At the r²SCAN level, an O atom (bonded to 1 In and 2 Ga; 3.41 Å from the defect) at an O vacancy (charge +2; the missing O was bonded to 1 In and 2 Ga; nearest metals Ga at 2.3 Å, Ga at 2.3 Å, Ga at 2.6 Å, Ga at 2.8 Å and In at 3.1 Å) in amorphous indium gallium oxide with an atomic In:Ga ratio of 1:1 (remark: not checked against measurements; a learned potential made the glass; without the cell's charged background, about 0.2 eV higher per unit of positive charge; with the core hole its sign may differ) shows an initial-state chemical shift of the O 1s binding energy from its mean in the defect-free film of 0.12 eV and an initial-state O 1s core-level binding energy shift relative to the same atom in the defect-free structure of -0.14 eV.